We ran r2SCAN with spin–orbit coupling on hole-type charge carriers in Ca<sub>2</sub>GaGeP (space group P2<sub>1</sub>/m, No. 11) (remark: The undoped crystal's own electrons and holes change the coefficient by 10 μV/K or more up to 10¹⁹ per cm³ at 300 K, up to 10¹⁹ at 600 K and up to 10²⁰ at 900 K, and the second set's often at heavier doping and lower temperature too. Those values hang on the gap, and on giving electrons and holes the same relaxation time. r2SCAN usually makes a gap too narrow. HSE06 gives these bands a gap of 0.34 eV) and found that its maximum S²σ/τ at room temperature is 4.1 ×10¹⁰ W/(m K² s), its maximum S²σ/τ at 600 K is 10 ×10¹⁰ W/(m K² s) and its maximum S²σ/τ at 900 K is 15 ×10¹⁰ W/(m K² s).
We ran HSE06 with spin–orbit coupling on holes in Na3SbO4 (space group P2/c) (remark: The holes are so heavy that they may hop rather than move in bands, which the calculation assumes) and found that its maximum S²σ/τ at room temperature is 19 ×10¹⁰ W/(m K² s), its maximum S²σ/τ at 600 K is 17 ×10¹⁰ W/(m K² s) and its maximum S²σ/τ at 900 K is 16 ×10¹⁰ W/(m K² s).
We ran r2SCAN with spin–orbit coupling on free carriers (electrons) in MoN<sub>2</sub>Zn (space group P6<sub>3</sub>/mmc, No. 194) (remark: The undoped crystal's own electrons and holes change the coefficient by 10 μV/K or more up to 10¹⁸ per cm³ at 600 K and up to 10¹⁹ at 900 K, and the second set's often at heavier doping and lower temperature too. Those values hang on the gap, and on giving electrons and holes the same relaxation time. r2SCAN usually makes a gap too narrow. HSE06 gives these bands a gap of 0.98 eV) and found that its maximum S²σ/τ at room temperature is 18 ×10¹⁰ W/(m K² s), its maximum S²σ/τ at 600 K is 49 ×10¹⁰ W/(m K² s) and its maximum S²σ/τ at 900 K is 88 ×10¹⁰ W/(m K² s).
We ran HSE06 with spin–orbit coupling on electrons in tetragonal BiOBr (space group P4/nmm) and found that its maximum PF/τ at room temperature with a Seebeck coefficient of at least 100 μV/K in magnitude is 4.1 ×10¹⁰ W/(m K² s).